DFT results

Formula & Symmetry & Theory & Shear modulus [GPa] & Young's modulus [GPa] & experiment \\
\hline
LiTl$_2$IrO$_6$ & P2$_1$/c, No. 14 & DFT (r2SCAN) & 45 & 115 & - \\
Ag$_2$NOF$_7$ & P1, No. 1 & r2SCAN+rVV10 & 7 & 19 & - \\
Li2MgNbO2F3 & Imm2 & DFT (r2SCAN) & 68 & 169 & - \\
AlGe2Si2As & Pmn21 & r2SCAN+rVV10 & 56 & 137 & - \\
monoclinic Cs3 Ga1 O1 S2 & #14 & DFT (r2SCAN) & 9 & 25 & - \\
ScRe$_2$B$_4$ & Immm, No. 71 & DFT (r2SCAN) & 204 & 494 & - \\
K$_3$Ni$_2$SbO$_6$ & P6$_3$22, No. 182 & r2SCAN+U & 61 & 155 & - \\
triclinic F17 K3 Pb5 Th1 & #1 & DFT (r2SCAN) & 18 & 47 & - \\
Cs$_2$Cd$_3$Te$_4$ & Pnma, No. 62 & r2SCAN+rVV10 & 9 & 23 & - \\
osmium monosilicide & Pm$\bar{3}$m, No. 221 & DFT (r2SCAN) & 147 & 383 & - \\
Zr$_3$TiNbBeB$_9$ & P3m1, No. 156 & DFT (r2SCAN) & 235 & 534 & - \\
ordered Sc$_{0.125}$Al$_{0.875}$N & P3m1, No. 156 & DFT (r2SCAN) & 111 & 280 & - \\
FeB-type MnB & Pnma & DFT (r2SCAN) & 194 & 471 & - \\
Ti$_3$Co$_2$Cu$_2$Sb$_4$ & R$\bar{3}$m, No. 166 & DFT (r2SCAN) & 48 & 127 & - \\
Cs$_2$PbTe$_4$ & Pnma, No. 62 & r2SCAN+rVV10 & 9 & 24 & - \\
Cs$_2$RbAg$_2$GaS$_4$ & P2$_1$/c, No. 14 & r2SCAN+rVV10 & 8 & 21 & - \\
TaNb3N4 & P-6m2 & DFT (r2SCAN) & 236 & 575 & - \\
AgCu$_2$TaS$_4$ & P$\bar{4}$2m, No. 111 & r2SCAN+rVV10 & 20 & 51 & - \\
corundum (aluminum(III) oxide) & - & DFT (r2SCAN) & 165 & 407 & shear modulus 159 GPa (α (corundum), ceramic, 99.9% pure), Young's modulus 380 GPa (corundum, synthetic) \\
CsIn$_3$S$_5$ & P2$_1$/c, No. 14 & r2SCAN+rVV10 & 10 & 26 & - \\
LiTi$_3$Pd$_2$O & Fd$\bar{3}$m, No. 227 & DFT (r2SCAN) & 55 & 147 & - \\
PtZr$_4$N$_3$ & P6$_3$/mmc, No. 194 & DFT (r2SCAN) & 94 & 246 & - \\
MnFe$_3$Co$_4$ & Im$\bar{3}$m, No. 229 & DFT (r2SCAN) & 125 & 311 & - \\
CrNi & P4/mmm, No. 123 & DFT (r2SCAN) & 105 & 258 & - \\